With r2SCAN meta-GGA, we obtain for A15 Nb₃Sn in Pm3̄n, cubic an a of 5.304 Å. In the lab, it shows a = 5.293 Å (A15, 298 K, cubic, stoichiometric).